DFT results

ditungsten nitride (W$_2$N) (I4$_1$/amd), $\mathrm{Fe_{i}}$ migration by r²SCAN -> iron Bader net charge in the minimum-energy state -0.83 e, magnetic moment of Fe in the lowest-energy state 0 μ_B, defect-induced volume change upon relaxation, lowest-energy state 14.0 Å^3, d$_{min}$(Fe-W) in the lowest-energy configuration 2.10 angstrom
titanium monosilicide (TiSi) (Pnma), iron substitutional on titanium by r²SCAN -> Fe Bader charge 0.34 e, Fe site moment, m(Fe) 2.66 μ_B, V$_{rel}$ -3.0 Å^3, nearest Fe–Si separation 2.51 angstrom, nearest Fe–Ti separation 3.17 angstrom
NiSi2 (Fm-3m), Fe on Si's site by r²SCAN -> Fe Bader charge 0.42 e, Fe site moment, m(Fe) 2.69 μ_B, V$_{rel}$ -3.8 Å^3, nearest Fe–Ni separation 2.47 angstrom, nearest Fe–Si separation 2.59 angstrom
W2C (P-31m), Fe migration by the interstitial mechanism by r²SCAN -> iron Bader net charge in the minimum-energy state -0.26 e, magnetic moment of Fe in the lowest-energy state 0 μ_B, defect-induced volume change upon relaxation, lowest-energy state 9.5 Å^3, d$_{min}$(Fe-C) in the lowest-energy configuration 2.07 angstrom, d$_{min}$(Fe-W) in the lowest-energy configuration 2.37 angstrom